Calculated properties

SiO2 on Si0.5Ge0.5(001) coherently strained to Si, Si dangling bond (backed by two Si and one Ge, a centre of the Pb family) near the interface, 0.9 Å into the Si0.5Ge0.5 from interface 1, total charge 0, reaction: Si-H + HF → Si-F + H2 by r²SCAN+rVV10 (remark: one path at one site in one model; not checked against measurements) → energy of the initial state relative to the neutral passivated site alone and HF in the gas -0.50 eV, energy of the transition state relative to the neutral passivated site alone and HF in the gas 1.02 eV, reaction energy from separated reactants to separated products -1.03 eV